Calculated properties

r2SCAN+SOC run on rhombohedral Sn2AuPd3Sb6 (0001) (space group R-3), 11.3 Å film (remark: doubtful: it includes the strain energy of another functional's geometry) finished: surface energy = 0.64 J/m²
DFT-r2SCAN run on MgAs2O6 (space group P-31m), (11-20) surface, 9.6 Å film finished: surface energy = 1.44 J/m²